1. α-cristobalite SiO2 cut along the (101) plane and hydroxylated to 4.9 Q³ Si–OH groups per nm², etch step (*O)3ZrF + H2O(g) → (*O)2ZrF(OH)···*OH (H2O adding across the Zr-O back bond; Zr in place of the reacting Si atom), 1.63 nm² cell: r2SCAN+rVV10 highest occupied level of the slab relative to the vacuum level before reaction -8.23 eV, pre-reaction lowest unoccupied energy level of the slab with respect to vacuum -1.77 eV, Δμ⊥ per cell (initial surface → TS, outward positive) 0.18 e Å